DFT results

Task: estimate the r2SCAN+U result for KFeCr₂O₈ (potassium iron chromium oxide) [C2/m, no. 12].
Answer: capacity on filling it with K 73 mAh/g, size of the change of volume for each K atom added 14.8 Å³ and mean voltage of filling it with K 2.95 V

Q: What does derived from the filling of voids (a learned potential's choice of filling) give for SrVF₆ (strontium vanadium fluoride) [Fm3̄m, no. 225] (element: K)?
A: The capacity on filling it with K is 92 mAh/g.